Co₆Cu (C2/m), (001)-oriented surface, 7.3 Å thick film
functional: DFT-HSE06
calculated band gap: 0.00 eV

Fe₈Co₂Si (C2/m), (100)-oriented surface, 13.7 Å thick film
functional: DFT-PBEsol
net moment: 1.97 μB per atom

CsMg₂Zn₂As₃ (P-4m2), neutral antisite As on the Mg sublattice (AsMg), calculated in a cell of 32 atoms
functional: DFT-PBEsol
remark: doubtful
net spin moment of the cell: 0.109 μB
largest spin moment on one atom: 0.028 μB

ZrTi₂Pd₅ (Imm2)
functional: PET-OMat-S (machine-learned potential)
highest zone-centre vibration of the computed cell: 235.3 cm⁻¹

NbWTi₂O₈ (Cmm2), neutral H interstitial (Hᵢ), 24-site supercell, all Δμ = 0 relative to the elemental phases
functional: DFT-HSE06
remark: doubtful: it includes the strain energy of another functional's geometry
defect formation energy: 1.21 eV

BaWO4 (C2/c), Cd substituting for W, 1 in 4
functional: DFT-r2SCAN
lattice constant a: 8.142 Å
lattice constant b: 12.79 Å
lattice constant c: 5.877 Å
mean distance from the doped site to its 4 nearest neighbours: 2.202 Å
change in volume per atom: 1.466 %

TiAl₅ (Cmmm)
functional: DFT (LDA)
remark: doubtful: it includes the strain energy of another functional's geometry
energy of formation: -0.22 eV per atom

HfS₂Cl₂ (C2/m)
functional: DFT-r2SCAN
remark: doubtful: it includes the strain energy of another functional's geometry
energy of formation: -1.60 eV per atom

Pt₂In₃ (P-3m1)
functional: DFT-PBEsol
density of states within about 0.4 eV of the Fermi level: 0.239 states/eV per atom

MgScCu₄ (F-43m), substitutional Ag impurity at the Mg site (AgMg), 25% Ag substitution
functional: r2SCAN+SOC
density of states within about 0.4 eV of the Fermi level: 0.494 states/eV per atom

Sr₄Fe₃IrSi₄ (P-4m2), neutral Fe monovacancy (VFe) (site 3 of 3), 24-site supercell, all Δμ = 0 relative to the elemental phases
functional: SOGGA
remark: doubtful: it includes the strain energy of another functional's geometry
defect formation energy: 1.38 eV

Rb₂LiCdF₆ (Fm-3m)
functional: DFT-PBEsol
shear modulus (Hill average): 19.27 GPa
Young's modulus (Hill average): 50.38 GPa
elastic constant C11: 64.17 GPa
elastic constant C12: 33.18 GPa
elastic constant C44: 22.29 GPa
Poisson's ratio (Hill average): 0.307